Calculated properties

Q: What does LDA give for a thin (11-20)-oriented layer of Mn2FeCo (about 7 Å thick, with Ni for the outermost Mn) (remark: doubtful)?
A: The N(E) within ~0.2 eV of E_F is 1.467 states/eV per atom, the spin polarisation near the Fermi level is -7.84 % and the highest spin magnetic moment among all atomic sites is 2.809 μB.

Task: estimate the HISS result for the (0001) face of Ag6Al (R-3) (11.6 Å film).
Answer: N(E) within ~0.2 eV of E_F 0.292 states/eV per atom

Q: What does r²SCAN give for BaPdAg2Ga4 (R-3m)?
A: The N(E) within ~0.2 eV of E_F is 0.396 states/eV per atom.

Task: estimate the BLYP result for YPt2Ga (P63/mmc).
Answer: N(E) within ~0.2 eV of E_F 0.479 states/eV per atom

Task: estimate the GGA-PBEsol result for the (001) face of CoCr2Se4 (C2/m) (16.3 Å film).
Answer: N(E) within ~0.2 eV of E_F 0.666 states/eV per atom, spin polarisation near the Fermi level 33.86 % and highest spin magnetic moment among all atomic sites 2.835 μB

Q: What does r2SCAN+SOC give for the (110) surface of PtAg5 (P4/mmm) (8.0 Å film)?
A: The N(E) within ~0.2 eV of E_F is 0.390 states/eV per atom.

Q: What does WC give for the (010) face of TiMo (Pmmn) (4.7 Å film)?
A: The N(E) within ~0.2 eV of E_F is 1.144 states/eV per atom.

Task: estimate the MS-PBEl result for the (110) face of BaYAg2 (P4/mmm) (5.3 Å film).
Answer: N(E) within ~0.2 eV of E_F 1.052 states/eV per atom

Task: estimate the r2SCAN+SOC result for the (10-10) face of ZrTiSn (P-62m) (19.3 Å film).
Answer: N(E) within ~0.2 eV of E_F 0.853 states/eV per atom

Task: estimate the LDA result for the (10-10) face of Y3RuIn3Ge2 (P-62m) (6.3 Å film).
Answer: N(E) within ~0.2 eV of E_F 0.629 states/eV per atom

Q: What does GGA-PBEsol give for the (11-20) face of CoPt3Cu3 (R3m) (6.6 Å film)?
A: The N(E) within ~0.2 eV of E_F is 1.169 states/eV per atom, the spin polarisation near the Fermi level is -21.06 % and the highest spin magnetic moment among all atomic sites is 1.837 μB.

Task: estimate the MVS result for WRh (P4/mmm).
Answer: N(E) within ~0.2 eV of E_F 0.470 states/eV per atom and average Fermi velocity 7.380 10⁵ m/s

Task: estimate the HISS result for the (001) face of Y2SiSe (I41/amd) (8.6 Å film).
Answer: N(E) within ~0.2 eV of E_F 0.043 states/eV per atom

Task: estimate the HISS result for Sc4TiN4 (I4/m).
Answer: N(E) within ~0.2 eV of E_F 0.312 states/eV per atom

Q: What does GGA-PBEsol give for the (100) face of Ca3Y (P4/nmm) (9.4 Å film)?
A: The N(E) within ~0.2 eV of E_F is 1.546 states/eV per atom.

Task: estimate the HSE06 result for the (010) face of ZrMoN2 (Pnma) (4.5 Å film).
Answer: N(E) within ~0.2 eV of E_F 0.362 states/eV per atom

Q: What does vdW-DF3-opt1 give for a freestanding sheet of WSnS4 (Pmmn) (3 layers)?
A: The N(E) within ~0.2 eV of E_F is 0.333 states/eV per atom.

Q: What does optB88-vdW give for the (100) face of YRu2GeSi (I4mm) (8.3 Å film)?
A: The N(E) within ~0.2 eV of E_F is 0.779 states/eV per atom.

Q: What does r²SCAN give for the (100) surface of BaTiRhP2 (I-4m2) (5.9 Å film)?
A: The N(E) within ~0.2 eV of E_F is 0.684 states/eV per atom.

Task: estimate the r2SCAN+D3(BJ)-ATM result for the (010) face of Ca2PtAu (Amm2) (3.9 Å film) (remark: doubtful).
Answer: N(E) within ~0.2 eV of E_F 0.568 states/eV per atom

Q: What does r²SCAN give for a thin (110)-oriented layer of ZrAu2Ga (about 9 Å thick, with Ag for the outermost Au)?
A: The N(E) within ~0.2 eV of E_F is 0.569 states/eV per atom.

Q: What does r²SCAN give for a thin (110)-oriented layer of AuAg6Zn2 (about 11 Å thick (on the ordered crystal's own axes), with Cu for the outermost Ag)?
A: The N(E) within ~0.2 eV of E_F is 0.255 states/eV per atom.

Task: estimate the r²SCAN result for the (001) face of MgRh2Si (Cmcm) (17.5 Å film).
Answer: N(E) within ~0.2 eV of E_F 0.433 states/eV per atom

Q: What does GGA-PBEsol give for the (100) face of Hf2PtSi2 (P4/mbm) (12.6 Å film)?
A: The N(E) within ~0.2 eV of E_F is 0.459 states/eV per atom.